DFT results

r²SCAN+rVV10 gives the lead mercury bromide PbHgBr4 (C2/m) a m_h* (⊥ ab plane) of 0.90 m_0, a m_h* (∥ b) of 1.7 m_0 and an effective hole mass parallel to a of 2.0 m_0.
r2SCAN gives the cesium calcium fluoride Cs4Ca3F10 (I4/mmm) a hole effective mass m_h* in the (001) plane of 3.0 m_0.
r2SCAN predicts that the lithium dysprosium yttrium sulfide Li2DyYS4 (P2/m) has a hole effective mass along a* of 0.45 m_0, a m_h* (∥ b) of 2.2 m_0 and a hole effective mass along c of 2.2 m_0.
r²SCAN+U predicts that V2MgO2F6 (C2) has a hole mass 5° off the a-axis of 11 m_0 and a m_h* (∥ b) of 11 m_0.
r²SCAN+U predicts that the strontium lutetium chromium oxide Sr2LuCrO6 (C2/m) has a m_h* (∥ b) of 3.1 m_0, a hole effective mass m_h* at 3° from the (100) normal of 4.2 m_0 and a hole effective mass m_h* at 3° from [001] of 6.2 m_0.
r²SCAN+rVV10 predicts that Rb2GeO2Se (C2/m) has a m* of holes at 7° from the normal to (001) of 1.5 m_0, a hole mass 7° off the a-axis of 5.2 m_0 and a m_h* (∥ b) of 8.3 m_0.
r²SCAN+rVV10 gives UHSeS (R3m) a hole effective mass m_h* in the (001) plane of 3.5 m_0.
r2SCAN predicts that InSbO3 (R3m) has a hole effective mass m_h* in the (001) plane of 2.0 m_0 and a hole effective mass along c of 2.8 m_0.
r²SCAN+U gives AcCrAsO6 (C2) a hole effective mass at 14° from [10−1] of 3.9 m_0, a m_h* (∥ b) of 4.1 m_0 and a hole effective mass at 17° from [101] of 16 m_0.
r²SCAN+U gives Zn2NiWO6 (P21/c) a m_h* (∥ b) of 2.4 m_0, an effective hole mass parallel to a of 3.1 m_0 and a m_h* (⊥ ab plane) of 14 m_0.
r2SCAN gives YbSbO3 (R-3) a hole effective mass m_h* in the (001) plane of 7.8 m_0 and a hole effective mass along c of 1.2 m_0.
r2SCAN predicts that the lithium lead iridium oxide Li2PbIrO6 (R3) has a hole effective mass m_h* in the (001) plane of 3.8 m_0 and a hole effective mass along c of 2.0 m_0.
r2SCAN predicts that the gadolinium yttrium oxide GdYO3 (Pnma) has a m_h* (∥ b) of 3.2 m_0, an effective hole mass parallel to a of 5.1 m_0 and a hole effective mass along c of 5.2 m_0.
r2SCAN gives the thallium copper plutonium sulfide Tl2Cu2PuS4 (C2/m) a m_h* (∥ b) of 0.82 m_0, a hole mass 7° off the a-axis of 5.3 m_0 and a m* of holes at 7° from the normal to (001) of 16 m_0.
r²SCAN+rVV10 gives Cs4Ta2S11 (Pca21) a m_h* (∥ b) of 6.1 m_0, a hole effective mass along c of 29 m_0 and an effective hole mass parallel to a of 41 m_0.
r2SCAN predicts that the bismuth niobium oxide Bi3NbO7 (P-1) has a hole effective mass at 22° from [110] of 0.65 m_0, a hole effective mass at 16° from [011] of 1.6 m_0 and a hole effective mass at 12° from [1−11] of 2.3 m_0.